Relaxed structures from a DFT study of the gas-phase protolysis Nb(OH)2F3 + H2O → Nb(OH)3F2 + HF

They can include metastable forms and fragments. Learned potentials proposed many of the starting structures.

A free molecule (3 F, 2 H, 1 Nb and 2 O atoms, singlet), relaxed in ωB97X-D3(BJ):
8
pbc="F F F"
Nb 0.113 0.191 0.335
F 0.284 -1.669 -0.022
F 0.884 -0.098 1.997
F -0.052 2.019 0.677
O 1.185 0.517 -1.167
H 1.506 -0.164 -1.77
O -1.737 0.007 0.111
H -2.183 -0.804 -0.161

A free molecule (2 F, 3 H, 1 Nb and 3 O atoms, singlet), relaxed in ωB97X-D3(BJ):
9
pbc="F F F"
Nb 0.164 0.006 0.256
F -1.305 0.037 1.487
F 1.319 0.041 1.718
O 1.513 -0.026 -1.017
H 2.13 -0.046 -1.748
O -0.549 -1.643 -0.338
H -1.363 -1.957 0.075
O -0.547 1.626 -0.416
H -1.361 1.962 -0.018

The reactants' complex (3 F, 4 H, 1 Nb and 3 O atoms, singlet), relaxed in ωB97X-D3(BJ):
11
pbc="F F F"
Nb -0.181 0.345 -0.317
F -1.076 0.917 1.267
F -1.491 -1.023 -0.365
F 1.34 1.181 0.445
O -0.891 1.66 -1.426
H -1.512 2.369 -1.228
O 0.889 -0.57 -1.543
H 1.521 -1.277 -1.684
O 0.595 -1.226 1.253
H 0.997 -0.719 1.974
H -0.19 -1.656 1.625
